Task: estimate the HSE06 result for Mg on Hf's site next to W on Hf's site in monoclinic HfO2 (P21/c) (charge -2, spin 1, about C1 symmetry, nucleus: Hf with 7 O at 2.04 to 2.24 Å, 3.42 Å from the atom with the most spin).
Answer: net spin on the atom (in its Voronoi cell) 0.003 electrons and net d spin on the atom (in its PAW sphere) 0.002 electrons

Task: estimate the r²SCAN+rVV10 result for the reaction O-H* + InMe2(dmp) → O-InMe(dmp)* + CH4 (first ligand exchange; dmp = 3-dimethylaminopropyl) on a-InGaZnO4 surface with an areal OH density of 6.9 × 10¹⁴ cm⁻² (1.16 nm² cell) (remark: not checked against measurements; a bond of the adsorbed molecule has already changed; includes a rearrangement of the surface; one patch of a glass that a learned potential made).
Answer: adsorption energy before reaction (negative if bound) -1.25 eV

Task: estimate the r2SCAN result for an O atom (bonded to 4 In at 2.21 to 2.23 Å) in amorphous In-Zn oxide (In:Zn = 5:1) (defect-free, quenched sample 7) (remark: such values missed their lab check; a learned potential made the glass; the sign means little, as η is near 1).
Answer: quadrupole coupling C_Q of ¹⁷O -1.30 MHz and field-gradient asymmetry η 0.99

Q: What does r²SCAN ΔSCF give for the oxygen-sulfur pair (O(N)–S(N)) in zinc-blende boron nitride (charge 0, atom: O with 3 B at 1.46 to 1.58 Å, part of the defect) (remark: such values missed their lab check)?
A: The core-level O 1s binding-energy shift (relative to O on N's site at charge +1) is -2.42 eV, the initial-state part of the O 1s shift (relative to O on N's site at charge +1) is -2.78 eV and the final-state (screening) part of the O 1s shift (relative to O on N's site at charge +1) is 0.36 eV.

Task: estimate the HSE06 on r²SCAN geometries result for an O atom (bonded to 2 Ga and 2 Zn at 1.91 to 2.12 Å) in a-In–Ga–Zn–O with cation ratio In:Ga:Zn = 1:3:2 (defect-free, quenched sample 6) (remark: such values missed their lab check; a learned potential made the glass; the sign means little, as η is near 1).
Answer: quadrupole coupling C_Q of ¹⁷O 3.10 MHz

Task: estimate the r2SCAN result for an O atom (bonded to 1 In and 2 Ga at 1.84 to 2.19 Å) in amorphous In-Ga-Zn oxide (In:Ga:Zn = 1:4:1) (defect-free, quenched sample 4) (remark: such values missed their lab check; a learned potential made the glass).
Answer: quadrupole coupling C_Q of ¹⁷O 4.80 MHz and field-gradient asymmetry η 0.26

Q: What does rev-vdW-DF2//r²SCAN+rVV10 give for the reaction CBr4(g) → CBr3* + Br* (dissociative adsorption) at two atoms of one trimer (bare As and bare As) on (111)B-oriented GaAs with a clean 2×2 surface (1.66 nm² cell) (remark: not checked against measurements)?
A: The adsorption energy before reaction (negative if bound) is -0.52 eV and the reaction energy (from the separated reactants to the product) is -0.86 eV.

Q: What does PBEsol on HSE06 geometries give for the magnesium-fluorine pair (Mg(Si)–F(i)) in 4H-silicon carbide (4H polytype, charge 0, spin 1/2, on the quasi-cubic site of Si, about Cs symmetry, nucleus: C with 3 Si at 1.81 to 1.83 Å and 1 Mg at 2.02 Å, 3.61 Å from the atom with the most spin, mean of 2 alike)?
A: The isotropic ¹³C hyperfine coupling a is 3.09 MHz, the axial ¹³C hyperfine coupling b (A∥ = a + 2b) is 5.95 MHz and the net spin on the atom (in its Voronoi cell) is 0.058 electrons.

Task: estimate the r2SCAN result for an O atom (bonded to 2 Ga and 1 Zn; 2.89 Å from the defect) at an O vacancy holding one H (charge +1; as H on metal; the missing O was bonded to 2 Ga and 2 Zn; nearest metals Ga at 2.2 Å, Zn at 2.4 Å, Ga at 2.4 Å, Zn at 2.6 Å and Ga at 3.5 Å) in amorphous Ga-Zn-O with Ga:Zn = 2:1 (remark: such values missed their lab check; a learned potential made the glass).
Answer: quadrupole coupling C_Q of ¹⁷O 4.21 MHz and field-gradient asymmetry η 0.71

Q: What does r2SCAN give for Mo at the coincidence interface of Cu(111) with bcc Ta(110) (one solute atom per 0.78 nm², matched at 14:10 surface cells, rotated by 10.2°, Ta strained by 3.1% and -2.7%) (remark: not checked against measurements; an idealized interface, with no sites tried inside the Ta; the conductor would break within itself first)?
A: The free-surface segregation energy from a substitutional site in bulk Cu (negative if bound) (solute on the Ta fracture surface) is -0.65 eV.

Q: What does r2SCAN give for phosphorus hopping between interstitial positions in hexagonal tantalum nitride (P-62m) (at rest P takes a site of N and pushes that atom out, at the highest saddle for diffusion along [001], P next to 5 Ta and 5 N, host N displaced off the lattice sites) (remark: rough, from a coarse k-mesh)?
A: The relaxation volume is 21.8 Å³.

Task: estimate the RPBE//rev-vdW-DF2 result for the loss of H from cyclo[CH2CHCHCHCHCH](a) to yield C6H6(a) + H(a) on Ir(100).
Answer: activation barrier from the adsorbed reactant 0.66 eV

Q: What does ωB97X-D3(BJ) give for gaseous Cr(CO)4(CNMe)⁻ (doublet, anion of: tetracarbonyl(methyl isocyanide)chromium)?
A: The Hirshfeld charge on the Cr atom is 0.14 e, the least positive Hirshfeld charge on one carbonyl ligand is -0.28 e, the most positive Hirshfeld charge on one carbonyl ligand is -0.21 e, the Hirshfeld charge on the methyl isocyanide ligand is -0.20 e, the Hirshfeld spin population on the Cr atom is 0.30 and the lowest Hirshfeld spin population on one carbonyl ligand is -0.01.

Q: What does HSE06 give for the bismuth-phosphorus pair (Bi(Ge)–P(Ge)) in diamond-cubic germanium (at the measured lattice, charge +1, spin 1/2, about Cs symmetry, nucleus: P with 3 Ge at 2.37 to 2.38 Å and 1 Bi at 2.76 Å, part of the defect and with the most spin) (remark: this charge is never the stable one; the isotropic part lacks core polarization)?
A: The isotropic ³¹P hyperfine coupling a is 494 MHz and the axial ³¹P hyperfine coupling b (A∥ = a + 2b) is 78.8 MHz.

Q: What does r2SCAN give for tungsten substituting for aluminum in wurtzite aluminum nitride (P6_3mc) (net spin 2 μB at charge +1 and 3 μB at charge 0) (remark: the spin is unsure; this method missed its lab check)?
A: The transition level above valence band (+1/0) is 3.52 eV and the transition level below conduction band (+1/0) is 1.39 eV.

Q: What does r²SCAN+rVV10//rev-vdW-DF2 give for TiCpCl adsorbed on Si/Ti-terminated C54-TiSi2(131) (axes a < b < c) (remark: the same calculation in rev-vdW-DF2 missed its lab check)?
A: The formation energy (against Ti(s), CH4(g), HCl(g) and H2(g)) is 1.03 eV.

Q: What does r²SCAN+rVV10 give for HCl-adsorbed anatase TiO2(001) (3.1 HCl/nm², initially bare) (1.28 nm² cell) (remark: a rebuilt layer, which a real surface needn't reach; the starting surface has a lower form)?
A: The mean Bader charge (added Cl bonded to 1 Ti) is -0.60 e and the mean Cl-Ti bond length (added Cl bonded to 1 Ti) is 2.303 Å.

Task: estimate the ωB97M-V/C-PCM//B3LYP-D4 result for Ge–O bond cleavage in Ge(OH)3-OSiH3 (a cluster model of SiGe oxide) by aqueous HF2⁻ (6 further explicit waters, etchant at 1 mol/L, associative path) (remark: this method missed its lab check).
Answer: Gibbs energy barrier at 25 °C (largest rise from the reactants or any minimum reached first) 32.6 kJ/mol and log10 of the Eyring rate per bond in s⁻¹ (25 °C, 1 mol/L of etchant) 7.1

Q: What does r²SCAN+rVV10//rev-vdW-DF2 give for an adlayer of NiCp on Ni/Si-terminated NiSi(010) (axes b < a < c) (1.73 nm² cell) (remark: not checked against measurements; a forced packing, past saturation)?
A: The mean formation energy per adsorbate (4.6 per nm², against Ni(s), CH4(g) and H2(g)) is 5.90 eV and the mean formation energy per adsorbate (5.2 per nm², against Ni(s), CH4(g) and H2(g)) is 6.47 eV.

Task: estimate the DD-PBE0 on HSE06 geometries result for Mg on Ga's site next to Mg on Ga's site in β-Ga2O3 (C2/m) (charge 0, spin 1, on the Ga site with 4 O at a mean 1.84 Å and the Ga site with 6 O at a mean 2.00 Å, about C1 symmetry, nucleus: O with 2 Ga at 1.90 to 2.05 Å and 1 Mg at 1.99 Å, 3.17 Å from the atom with the most spin).
Answer: isotropic ¹⁷O hyperfine coupling a -33.9 MHz, axial ¹⁷O hyperfine coupling b (A∥ = a + 2b) -55.6 MHz, quadrupole coupling eQVzz/h of ¹⁷O -10.3 MHz and net spin on the atom (in its Voronoi cell) 0.713 electrons

Task: estimate the RPBE result for Ta substituting for Si at the Σ11 (113)[1-10] symmetric tilt grain boundary in fluorite NiSi2 (one solute atom per 0.72 nm²) (remark: not checked against measurements; the cut leaves faces that lie above the crystal's plain ones).
Answer: Rice-Wang change in the work of separation per solute atom (negative if embrittling) (solute at its most stable site on either fracture surface) 1.22 eV

Q: What does RPBE give for a 6-atom Pt cluster on bare NiAl(110) (unreacted with the surface) (remark: the same calculation in r2SCAN+rVV10 missed its lab check; a larger cell may hold a lower, longer shape)?
A: The energy of the heaped or upright form less the flat-lying form is 0.76 eV.

Task: estimate the PBEsol on r²SCAN geometries result for antimony substituting for tungsten in trigonal ditungsten carbide (P-31m) (rich limits set by the pure elements or spontaneous vacancies, ignoring other compounds) (remark: not checked against measurements).
Answer: solution energy (W-rich, Sb from bulk Sb) 4.31 eV and solution energy (C-rich, Sb from bulk Sb) 4.20 eV

Task: estimate the DD-PBE0 on HSE06 geometries result for the sulfur-vacancy pair (S(O)–V(O)) in alpha-quartz silica (P3_221) (charge -1, spin 1/2, about C1 symmetry, nucleus: Si with 3 O at 1.62 to 1.63 Å and 1 S at 2.07 Å, 3.59 Å from the atom with the most spin) (remark: a lower, rearranged state exists).
Answer: net spin on the atom (in its Voronoi cell) 0.007 electrons